| Compound | Space group | Method | Result |
|---|---|---|---|
| HfMn4Al | F-43m, No. 216 | r²SCAN | computed bandgap energy 0.00 eV |
| Mn2FeAl | Pmmm | r²SCAN | slope of ln(magnetic moment) vs. ln(volume) 0.96; inverse volume compressibility 95.4 GPa |